Computed values

initially bare Al(100), after adsorbing 18.9 F per nm², 1.27 nm² cell / r2SCAN+rVV10 (remark: a rebuilt layer, which a real surface needn't reach; from a provisional projection) / mean ICOHP in the starting surface of the aluminum–aluminum back bonds that remain intact, surface Al subsequently bonded to 1 added F: -2.00 eV / post-modification mean ICOHP of surviving Al-Al back bonds at surface Al bonded to 1 added F: -2.17 eV